First-principles data

* HfTi2VO8 (space group Pm): DFT (r2SCAN) longest distance from O to its first shell of neighbours 2.110 Å
* Sn3SiO8 (space group Cmmm), biaxial ε∥ = +2%, (100) plane: DFT (PBE) longest distance from O to its first shell of neighbours 2.073 Å, strain normal to the (100) plane -0.821 %
* GeSiO4 (space group Cmmm), -1% strain applied along the [100] axis: DFT (PBE) longest distance from O to its first shell of neighbours 1.950 Å, mean transverse strain 0.120 %
* SnHfSiO6 (space group P2), -1.5% strain applied along the [010] axis: DFT-LDA longest distance from O to its first shell of neighbours 1.917 Å, mean transverse strain 0.682 %
* Hf3ZrO8 (space group Pmm2), biaxial ε∥ = -0.8%, (100) plane: DFT (PBEsol) longest distance from O to its first shell of neighbours 2.081 Å, strain normal to the (100) plane 0.640 %
* InCu7O4 (space group C2/m), +1.5% biaxial strain in the (001) plane: DFT (r2SCAN) longest distance from O to its first shell of neighbours 1.862 Å, strain normal to the (001) plane -2.415 %
* monoclinic AlNbO4, -0.5% strain applied along the [001] axis: DFT (PBEsol) longest distance from O to its first shell of neighbours 2.178 Å, mean transverse strain 0.149 %
* HfWO5 (space group Pmm2), -1% biaxial strain in the (001) plane: DFT (r2SCAN) longest distance from O to its first shell of neighbours 2.092 Å, strain normal to the (001) plane 0.390 %
* Ca2Mg2OF6 (space group Pmmn), biaxial ε∥ = +1%, (001) plane: DFT (PBEsol) longest distance from O to its first shell of neighbours 2.250 Å, strain normal to the (001) plane -0.678 %
* γ-WO3, biaxial ε∥ = -1.2%, (100) plane: DFT (PBEsol) (remark: doubtful: the result may have an error that comes from the set-up or the analysis) longest distance from O to its first shell of neighbours 2.062 Å
* Zn2AgBiO4 (space group Pmc2_1), biaxial ε∥ = +4.5%, (001) plane: DFT (PBEsol) longest distance from O to its first shell of neighbours 2.174 Å, strain normal to the (001) plane -2.713 %
* SnSiO4 (space group P2_1), +1.5% strain applied along the [010] axis: DFT (PBE) longest distance from O to its first shell of neighbours 1.997 Å
* Li3V3NbO8 (space group C2/m), -3% biaxial strain in the (001) plane: DFT (PBEsol) longest distance from O to its first shell of neighbours 2.099 Å, strain normal to the (001) plane 1.513 %
* TaNbO5 (space group Pmc2_1), -1.5% strain applied along the [100] axis: DFT (PBEsol) longest distance from O to its first shell of neighbours 2.116 Å, mean transverse strain 0.263 %
* W2O3S3 (space group Cmm2), at a pressure of 2 GPa: rev-vdW-DF2 longest distance from O to its first shell of neighbours 1.889 Å, change in volume -12.29 %
* CdSnO3 (space group C2/m), biaxial ε∥ = -0.8%, (100) plane: DFT (PBEsol) longest distance from O to its first shell of neighbours 2.319 Å, strain normal to the (100) plane 0.657 %
* W3MoO12 (space group Pmm2), +1.6% strain applied along the [010] axis: DFT (PBE) longest distance from O to its first shell of neighbours 1.919 Å, mean transverse strain -0.617 %
* MgZn2O3 (space group Imm2), at 5 GPa: DFT (r2SCAN) longest distance from O to its first shell of neighbours 1.961 Å, change in volume -3.215 %
* FeOF (space group Pmn2_1): DFT (r2SCAN) longest distance from O to its first shell of neighbours 1.908 Å
* In8GeSiO16 (space group P-1): DFT (PBEsol) longest distance from O to its first shell of neighbours 2.300 Å
* Zr3N2O3 (space group Cmc2_1), biaxial ε∥ = -1%, (100) plane: DFT (PBEsol) longest distance from O to its first shell of neighbours 2.327 Å, strain normal to the (100) plane 0.957 %
* YLuSi2O7 (space group C2), biaxial ε∥ = -0.8%, (001) plane: DFT (PBE) longest distance from O to its first shell of neighbours 1.648 Å, strain normal to the (001) plane 0.881 %
* BaSrZr2O6 (space group Pmm2): DFT (r2SCAN) longest distance from O to its first shell of neighbours 2.115 Å
* Ba2SrTi3O9 (space group Cmmm), +0.8% strain applied along the [100] axis: DFT (r2SCAN) longest distance from O to its first shell of neighbours 2.014 Å, mean transverse strain -0.178 %
* SnGe3O8 (space group Immm), +2.4% strain applied along the [010] axis: DFT (PBEsol) longest distance from O to its first shell of neighbours 2.040 Å, mean transverse strain -0.282 %
* InGa3O6 (space group Cm), +2.25% uniaxial strain along [010]: DFT (PBE) longest distance from O to its first shell of neighbours 2.240 Å, mean transverse strain -0.664 %
* YVO3 (space group Imma), -1% strain applied along the [010] axis: DFT (PBEsol) longest distance from O to its first shell of neighbours 2.201 Å, mean transverse strain 0.260 %
* TiSO5 (space group Pnma): DFT (PBEsol) longest distance from O to its first shell of neighbours 1.787 Å
* SiCO4 (space group C2), at a pressure of 7.5 GPa: DFT (PBEsol) longest distance from O to its first shell of neighbours 1.611 Å, change in volume -18.17 %
* Sr2Mn2O5 (space group Pbam): DFT (r2SCAN) (remark: not the ground state) longest distance from O to its first shell of neighbours 2.024 Å
* Li2GeO3 (space group Cmc21), +1% biaxial strain in the (010) plane: DFT (PBE) longest distance from O to its first shell of neighbours 1.978 Å, strain normal to the (010) plane -0.683 %
* ScGa3O6 (space group Cm), biaxial ε∥ = +1%, (001) plane: DFT (r2SCAN) longest distance from O to its first shell of neighbours 2.065 Å, strain normal to the (001) plane -0.755 %